First-principles data

Task: estimate the LAK result for NiPdSi2 [P21, #4] (+4.5% biaxial strain in the (100) plane, other dimensions held).
Answer: calculated band gap Eg 0.00 eV

Q: What does SCAN give for Ba2RuSnO6 [P4/mmm, #123]?
A: The calculated band gap Eg is 0.00 eV.

Q: What does PW91 give for HfO2 [Pca21]?
A: The calculated band gap Eg is 4.34 eV.
Measurements on HfO2 (phase not stated) find a band gap of 6.0 eV (gate oxide).

Q: What does HSE give for La2InAl2Sb [Imm2, #44] (-1% biaxial strain in the (001) plane) (remark: doubtful: the step to a band edge, which was taken from another method's bands, may not hold here)?
A: The calculated band gap Eg is 0.00 eV.

Q: What does r²SCAN give for 15R-silicon carbide [R3m, #160]?
A: The calculated band gap Eg is 2.34 eV.
Experimentally, it has a band gap of 3.0 eV (15R, indirect).

Q: What does GGA-PBE give for CuCrWS4 [P2/m, #10]?
A: The calculated band gap Eg is 0.00 eV.

Task: estimate the LDA+SOC result for MoRe3S4Te4 [R3m, #160] (+3% biaxial strain in the (0001) plane).
Answer: calculated band gap Eg 0.00 eV

Task: estimate the PBEsol+SOC result for HfSSe [P3m1, #156] (+1% biaxial strain in the (0001) plane).
Answer: calculated band gap Eg 0.43 eV

Task: estimate the GGA-PBEsol result for antiperovskite tetracobalt nitride (+0.8% uniaxial strain along [111]).
Answer: calculated band gap Eg 0.00 eV

Q: What does HSE06@PBE give for lead metasilicate [Pm-3m, #221] (+0.8% biaxial strain in the (111) plane)?
A: The calculated band gap Eg is 2.32 eV.

Q: What does HSE06@PBE give for ordered HfSn0.5Si0.25Ge0.25O4 [P-4m2, #115]?
A: The calculated band gap Eg is 5.00 eV.

Task: estimate the GGA-PBE result for ordered Ge0.5Si0.5O2 [C2, #5].
Answer: calculated band gap Eg 4.16 eV